DFT results

When Si$_2$Cl$_6$ on bare beta-Si$_3$N$_4$(0001) (molecular adsorption, coverage 0.67 nm⁻²) is calculated with r²SCAN+rVV10 (remark: partly dissociated, with a bond stretched by over 18%; the surface is metastable, as it has a lower form; at best metastable, as a reacted form is lower in r2SCAN+rVV10), the energy cost of deforming the surface to its adsorbed geometry is 2.24 eV, the adsorbate distortion energy is 4.94 eV, the interaction energy between the deformed adsorbate and the deformed surface is -10.99 eV and the nonlocal vdW term of the adsorption energy is -0.81 eV.

When CoCp2 adsorbed on GaN(0001), with NH2 on three in four of the top Ga atoms and NH3 on the rest (coverage 0.95 per nm², intact) is calculated with r²SCAN+rVV10 (remark: the slab has an unscreened polarization field), the energy cost of deforming the surface to its adsorbed geometry is 0.01 eV, the adsorbate distortion energy is 0.00 eV, the interaction energy between the deformed adsorbate and the deformed surface is -0.54 eV and the nonlocal vdW term of the adsorption energy is -0.33 eV.

When H$_2$O$_2$ adsorbed on the clean Cu(100) surface (molecular adsorption, coverage 0.99 nm⁻²) is calculated with r²SCAN+rVV10 (remark: at best metastable, as a reacted form is lower in r2SCAN+rVV10), the energy cost of deforming the surface to its adsorbed geometry is 0.04 eV, the adsorbate distortion energy is 0.07 eV, the interaction energy between the deformed adsorbate and the deformed surface is -0.73 eV, the nonlocal vdW term of the adsorption energy is -0.20 eV, the zero-point vibrational energy difference upon adsorption is 0.00 eV and the maximum harmonic frequency of the adsorbate is 3627 cm^-1.

When SiH$_2$Cl$_2$/α-Al$_2$O$_3$(1$\bar{1}$02), hydroxylated (terminal OH: 4.1 nm⁻², bridging OH: 4.1 nm⁻²) (molecular adsorption, coverage 0.82 nm⁻²) is calculated with r²SCAN+rVV10 (remark: at best metastable, as a reacted form is lower in r2SCAN+rVV10), the energy cost of deforming the surface to its adsorbed geometry is 1.77 eV, the adsorbate distortion energy is 3.07 eV, the interaction energy between the deformed adsorbate and the deformed surface is -6.47 eV, the nonlocal vdW term of the adsorption energy is -0.50 eV, the zero-point vibrational energy difference upon adsorption is 0.07 eV and the maximum harmonic frequency of the adsorbate is 2362 cm^-1.